LAK with a full core hole on r2SCAN geometries gives an O atom (of a hydroxyl; neighbours Ga at 1.84 Å (which has 4 O), Ga at 1.89 Å (5 O); H at 1.044 Å; 1.04 Å from the defect) at interstitial H (charge +1; as a hydroxyl; nearest metals Ga at 2.3 Å, Ga at 2.4 Å, Zn at 2.4 Å, Ga at 2.7 Å and Ga at 2.8 Å) in a-GaZnO (Ga:Zn = 5:1) (broadened by 1 eV, energy scale aligned to the experimental peak of ZnO) (remark: not checked against measurements; a learned potential made the glass) an oxygen K-edge photoabsorption cross section at peak 1 of 2 of 1.37 Mb and an O K-edge absorption cross section at the 2nd of 2 peaks of 1.22 Mb.
r2SCAN with a full core hole predicts that an O atom (neighbours Ga at 1.83 Å (which has 4 O), Ga at 1.86 Å (4 O), Zn at 1.94 Å (4 O)) in a-GaZnO (Ga:Zn = 1:1) (melt-quench model no. 4, without defects, 1 eV smearing, energy calibration from the experimental ZnO peak position) (remark: not checked against measurements; a learned potential made the glass) has an oxygen K-edge photoabsorption cross section at peak 1 of 2 of 1.01 Mb and an O K-edge absorption cross section at the 2nd of 2 peaks of 1.07 Mb.
r2SCAN with half a core hole gives an O atom (of a hydroxyl; neighbours Zn at 1.98 Å (which has 4 O), Zn at 2.02 Å (4 O), Zn at 2.03 Å (4 O); H at 1.008 Å; 1.01 Å from the defect) at interstitial H (charge +1; as a hydroxyl; nearest metals Zn at 2.4 Å, Zn at 2.5 Å, Zn at 2.5 Å, Zn at 2.6 Å and Zn at 2.6 Å) in amorphous Ga-Zn oxide (Ga:Zn = 1:5) (1 eV broadening, energy scale calibrated to ZnO's measured peak) (remark: not checked against measurements; a learned potential made the glass) an oxygen K-edge photoabsorption cross section at peak 1 of 3 of 0.88 Mb, an O K-edge absorption cross section at the 2nd of 3 peaks of 1.56 Mb and an O K-edge absorption cross section at the 3rd of 3 peaks of 0.54 Mb.
r2SCAN with a full core hole gives an O atom (neighbours Zn at 1.93 Å (which has 4 O), Zn at 2.05 Å (5 O), Zn at 2.05 Å (6 O), In at 2.12 Å (6 O)) in a-InZnO (In:Zn = 1:1) (melt-quench model no. 6, without defects, 1 eV smearing, energy calibration from the experimental ZnO peak position) (remark: not checked against measurements; a learned potential made the glass) an oxygen K-edge photoabsorption cross section at peak 1 of 2 of 1.17 Mb and an O K-edge absorption cross section at the 2nd of 2 peaks of 0.87 Mb.
r2SCAN with a full core hole gives an O atom (neighbours Ga at 1.83 Å (which has 4 O), Zn at 1.88 Å (4 O), Zn at 1.90 Å (5 O)) in amorphous InGaZnO4 of low density (5.53 g/cm³) (defect-free, quenched sample 4, 1 eV broadening, energy scale calibrated to ZnO's measured peak) (remark: not checked against measurements; a learned potential made the glass) an oxygen K-edge photoabsorption cross section at peak 1 of 3 of 1.14 Mb, an O K-edge absorption cross section at the 2nd of 3 peaks of 0.55 Mb and an O K-edge absorption cross section at the 3rd of 3 peaks of 0.47 Mb.
LAK with a full core hole on r2SCAN geometries predicts that an O atom (neighbours Ga at 1.96 Å (which has 5 O), Zn at 2.06 Å (5 O), In at 2.11 Å (5 O), In at 2.32 Å (5 O); 2.42 Å from the defect) at an O vacancy (charge +2; the missing O was bonded to 2 In, 1 Ga and 1 Zn; nearest metals In at 2.1 Å, Ga at 2.2 Å, In at 2.3 Å, Zn at 2.6 Å and In at 3.2 Å) in a-InGaZnO (In:Ga:Zn = 2:3:1) (broadened by 1 eV, energy scale aligned to the experimental peak of ZnO) (remark: not checked against measurements; a learned potential made the glass) has an oxygen K-edge photoabsorption cross section at peak 1 of 2 of 1.04 Mb and an O K-edge absorption cross section at the 2nd of 2 peaks of 0.70 Mb.
r2SCAN with a full core hole predicts that an O atom (neighbours Ga at 1.83 Å (which has 5 O), Zn at 1.88 Å (4 O), Zn at 1.94 Å (4 O)) in a-GaZnO (Ga:Zn = 1:2) (melt-quench model no. 6, without defects, 1 eV smearing, energy calibration from the experimental ZnO peak position) (remark: not checked against measurements; a learned potential made the glass) has an oxygen K-edge photoabsorption cross section at peak 1 of 3 of 0.86 Mb, an O K-edge absorption cross section at the 2nd of 3 peaks of 0.88 Mb and an O K-edge absorption cross section at the 3rd of 3 peaks of 0.43 Mb.
r2SCAN with a full core hole gives an O atom (neighbours Ga at 1.85 Å (which has 4 O), In at 2.14 Å (5 O), In at 2.32 Å (6 O), In at 2.33 Å (6 O)) in a-InGaO (In:Ga = 2:1) (melt-quench model no. 6, without defects, 1 eV smearing, energy calibration from the experimental ZnO peak position) (remark: not checked against measurements; a learned potential made the glass) an oxygen K-edge photoabsorption cross section at peak 1 of 2 of 1.11 Mb and an O K-edge absorption cross section at the 2nd of 2 peaks of 0.80 Mb.
r2SCAN with a full core hole gives an O atom (neighbours Zn at 2.05 Å (which has 4 O), In at 2.08 Å (5 O), In at 2.13 Å (5 O), Zn at 2.21 Å (4 O); 2.48 Å from the defect) at an O vacancy (charge +2; the missing O was bonded to 2 In and 1 Zn; nearest metals Zn at 2.2 Å, In at 2.3 Å, In at 2.4 Å, Zn at 2.7 Å and In at 3.0 Å) in a-InGaZnO (In:Ga:Zn = 3:1:2) (broadened by 1 eV, energy scale aligned to the experimental peak of ZnO) (remark: not checked against measurements; a learned potential made the glass; includes a lasting rearrangement of the glass) an oxygen K-edge photoabsorption cross section at peak 1 of 3 of 1.07 Mb, an O K-edge absorption cross section at the 2nd of 3 peaks of 0.73 Mb and an O K-edge absorption cross section at the 3rd of 3 peaks of 0.71 Mb.
r2SCAN with a full core hole predicts that an O atom (neighbours Zn at 1.96 Å (which has 4 O), Zn at 2.09 Å (4 O), In at 2.18 Å (5 O), In at 2.20 Å (5 O)) in a-InGaZnO (In:Ga:Zn = 2:1:2) (melt-quench model no. 5, without defects, 1 eV smearing, energy calibration from the experimental ZnO peak position) (remark: not checked against measurements; a learned potential made the glass) has an oxygen K-edge photoabsorption cross section at peak 1 of 3 of 0.81 Mb, an O K-edge absorption cross section at the 2nd of 3 peaks of 0.85 Mb and an O K-edge absorption cross section at the 3rd of 3 peaks of 0.83 Mb.
LAK with a full core hole on r2SCAN geometries gives an O atom (neighbours Ga at 1.84 Å (which has 4 O), Ga at 1.86 Å (4 O), Ga at 1.98 Å (3 O); 2.16 Å from the defect) at an O vacancy (charge 0; the missing O was bonded to 3 Ga; nearest metals Ga at 1.4 Å, Ga at 1.6 Å, Ga at 2.3 Å, Ga at 3.1 Å and Ga at 3.6 Å) in a-Ga₂O₃ (broadened by 1 eV, energy scale aligned to the experimental peak of ZnO) (remark: not checked against measurements; a learned potential made the glass) an oxygen K-edge photoabsorption cross section at peak 1 of 2 of 1.35 Mb and an O K-edge absorption cross section at the 2nd of 2 peaks of 0.74 Mb.
r2SCAN with a full core hole gives an O atom (neighbours Zn at 2.06 Å (which has 5 O), In at 2.15 Å (5 O), In at 2.24 Å (6 O), In at 2.40 Å (5 O); 3.84 Å from the defect) at an O vacancy (charge 0; the missing O was bonded to 4 In; nearest metals In at 1.8 Å, In at 2.0 Å, In at 2.8 Å, In at 2.8 Å and In at 3.7 Å) in a-InZnO (In:Zn = 5:1) (broadened by 1 eV, energy scale aligned to the experimental peak of ZnO) (remark: not checked against measurements; a learned potential made the glass; the structure isn't a minimum in HSE06; it may ionize in a larger cell; includes a lasting rearrangement of the glass) an oxygen K-edge photoabsorption cross section at peak 1 of 3 of 0.94 Mb, an O K-edge absorption cross section at the 2nd of 3 peaks of 0.87 Mb and an O K-edge absorption cross section at the 3rd of 3 peaks of 0.78 Mb.
r2SCAN with a full core hole predicts that an O atom (neighbours Ga at 1.87 Å (which has 4 O), In at 2.22 Å (6 O), In at 2.23 Å (5 O), In at 2.45 Å (6 O)) in amorphous In-Ga oxide (In:Ga = 1:1) (defect-free, quenched sample 5, 1 eV broadening, energy scale calibrated to ZnO's measured peak) (remark: not checked against measurements; a learned potential made the glass) has an oxygen K-edge photoabsorption cross section at peak 1 of 4 of 0.96 Mb, an O K-edge absorption cross section at the 2nd of 4 peaks of 0.88 Mb, an O K-edge absorption cross section at the 3rd of 4 peaks of 0.83 Mb and a σ_peak (O K-edge, peak 4 of 4) of 0.39 Mb.
r2SCAN with a full core hole predicts that the mean spectrum of 64 random O atoms in a-InZnO (In:Zn = 2:1) (defect-free model, absolute energies fixed by the experimental peak of ZnO, 1 eV broadening applied) (remark: not checked against measurements; a learned potential made the glass) has an oxygen K-edge photoabsorption cross section at peak 1 of 2 of 0.92 Mb and an O K-edge absorption cross section at the 2nd of 2 peaks of 0.72 Mb.
r2SCAN with a full core hole predicts that an O atom (neighbours Zn at 1.92 Å (which has 4 O), Zn at 1.94 Å (4 O), Zn at 1.97 Å (5 O), Zn at 1.98 Å (4 O)) in amorphous In-Ga-Zn oxide (In:Ga:Zn = 2:1:3) (defect-free, quenched sample 7, 1 eV broadening, energy scale calibrated to ZnO's measured peak) (remark: not checked against measurements; a learned potential made the glass) has an oxygen K-edge photoabsorption cross section at peak 1 of 3 of 0.73 Mb, an O K-edge absorption cross section at the 2nd of 3 peaks of 0.96 Mb and an O K-edge absorption cross section at the 3rd of 3 peaks of 0.85 Mb.
LAK with a full core hole on r2SCAN geometries gives an O atom (of a hydroxyl; neighbours Ga at 1.85 Å (which has 4 O), In at 2.22 Å (6 O); H at 0.969 Å; 0.97 Å from the defect) at interstitial H (charge +1; as a hydroxyl; nearest metals Ga at 2.5 Å, In at 2.7 Å, Ga at 2.8 Å, In at 3.1 Å and Ga at 3.2 Å) in a-InGaZnO (In:Ga:Zn = 1:4:1) (broadened by 1 eV, energy scale aligned to the experimental peak of ZnO) (remark: not checked against measurements; a learned potential made the glass) a σ_abs at the only O K-edge peak of 1.44 Mb.